First-principles data

crystal	space group	case	theory	DOS near EF (about ±0.2 eV) [states/eV per atom]	spin polarization P close to the Fermi level [%]	largest atomic spin magnetic moment [μ_B]
Ba2Fe3O5	Cmmm	at the lattice parameters of Ba2Cu3O5	GGA-PBEsol	0.727	-67.35	3.042